Al (Fm-3m), slip by 1/2[110] on (001) / r2SCAN / length of the slip vector, b 2.825 Å
Hf (#194), glide on (0001) with slip vector 1/3[1$\bar{1}$00], stretched by 3% perpendicular to the plane, with the work term for that constant stress included / r2SCAN / length of the slip vector, b 1.847 Å
AlN (#186), glide on (10$\bar{1}$0) with slip vector 1/3[$\bar{1}$2$\bar{1}$0], slip plane between atomic planes 1.79 Å apart, n = 10×10²⁰ cm⁻³ / r2SCAN / length of the slip vector, b 3.107 Å
Si (#194), glide on (10$\bar{1}$0) with slip vector 1/3[$\bar{1}$2$\bar{1}$0], interplanar spacing 2.21 Å at the slip plane / r2SCAN / length of the slip vector, b 3.832 Å
C (Fd-3m), slip by 1/2[1-10] on (110) / r2SCAN / length of the slip vector, b 2.517 Å
ZnO (#186), glide on (10$\bar{1}$0) with slip vector 1/3[$\bar{1}$2$\bar{1}$0], slip between atomic layers 1.89 Å apart, 3% tension along the plane normal, energies as enthalpies at fixed normal stress / r2SCAN / length of the slip vector, b 3.236 Å
TiO2 (P42/mnm), slip by [001] on (110), between atomic planes 0.71 Å apart / r2SCAN / length of the slip vector, b 2.953 Å
NiAl (Pm-3m), slip by 1/2[11-1] on (112) / r2SCAN / length of the slip vector, b 2.480 Å
SnO$_{2}$ (#136), slip on (001) with slip vector [100], interplanar spacing 1.60 Å at the slip plane / r2SCAN / length of the slip vector, b 4.759 Å
SiC (#186), glide on (0001) with slip vector 1/3[$\bar{1}$100], 4H polytype, glide-set plane, hole-doped to a carrier density of 10×10²⁰ cm⁻³ / r2SCAN / length of the slip vector, b 1.777 Å
InAs (#216), glide on (111) with slip vector 1/2[1$\bar{1}$0], shuffle set, ε$_{xx}$ = ε$_{yy}$ = +2% with x and y in the slip plane / r2SCAN / length of the slip vector, b 4.406 Å
AlP (#216), glide on (111) with slip vector 1/2[1$\bar{1}$0], on the shuffle plane / r2SCAN / length of the slip vector, b 3.874 Å
IrSi (#62), slip on (001) with slip vector [010], interplanar spacing at the slip plane 0.80 Å, lattice parameters b < a < c / r2SCAN / length of the slip vector, b 3.259 Å
AlAs (F-43m), slip by 1/6[11-2] on (111), in the glide set / r2SCAN / length of the slip vector, b 2.318 Å
Zr (#194), glide on (0001) with slip vector 1/3[1$\bar{1}$00], 3% out-of-plane compression, with work against the resulting constant stress counted in the energy / r2SCAN / length of the slip vector, b 1.873 Å
CdS (#186), glide on (10$\bar{1}$0) with slip vector 1/3[$\bar{1}$2$\bar{1}$0], glide between the more closely spaced pair of atomic layers, 1.20 Å apart / r2SCAN / length of the slip vector, b 4.164 Å
InSb (#216), glide on (111) with slip vector 1/6[11$\bar{2}$], slip between the closely spaced atomic planes (glide set) / r2SCAN / length of the slip vector, b 2.676 Å
ZrC (#225), glide on (110) with slip vector 1/2[1$\bar{1}$0] / r2SCAN / length of the slip vector, b 3.332 Å
GaSb (#216), glide on (111) with slip vector 1/6[11$\bar{2}$], glide set, free-electron concentration of 10×10²⁰ cm⁻³ / r2SCAN / length of the slip vector, b 2.504 Å
Rh (#225), glide on (111) with slip vector 1/2[1$\bar{1}$0] / r2SCAN / length of the slip vector, b 2.688 Å
Ti (#194), glide on (10$\bar{1}$0) with slip vector 1/3[$\bar{1}$2$\bar{1}$0], ε$_{∥}$ = −2% (biaxial, in-plane, tension positive) / r2SCAN / length of the slip vector, b 2.877 Å
InN (#186), glide on (10$\bar{1}$0) with slip vector 1/3[$\bar{1}$2$\bar{1}$0], slip between atomic layers 2.08 Å apart, 3% tension along the plane normal, energies as enthalpies at fixed normal stress / r2SCAN / length of the slip vector, b 3.548 Å
PbTe (#225), glide on (111) with slip vector 1/2[1$\bar{1}$0] / r2SCAN / length of the slip vector, b 4.621 Å